Computed values

r2SCAN predicts that Cs3RbK2As2 (P3m1, #156) has a ΔH_f of -0.4 eV atom⁻¹.

rev-vdW-DF2 gives chalcopyrite MgSiSb2 (remark: doubtful: it includes the strain energy of another functional's geometry) a ΔH_f of 0.0 eV atom⁻¹.